Simulation summary

- Ag2IrCu21 in P2/m: LDA near-Fermi-level density of states (DOS, window half-width ≈ 0.4 eV) 0.323 states/eV per atom
- SrPtAs in I41md, Y_Sr center, 1 out of 10: TM near-Fermi-level density of states (DOS, window half-width ≈ 0.4 eV) 0.391 states/eV per atom
- Zr5Si3 in Fmmm, Al_Si center (9-fold site), 1 out of 12: MS1 near-Fermi-level density of states (DOS, window half-width ≈ 0.4 eV) 0.929 states/eV per atom
- Sc3UCo6Ge2 in P3m1: r2SCAN+SOC near-Fermi-level density of states (DOS, window half-width ≈ 0.4 eV) 0.985 states/eV per atom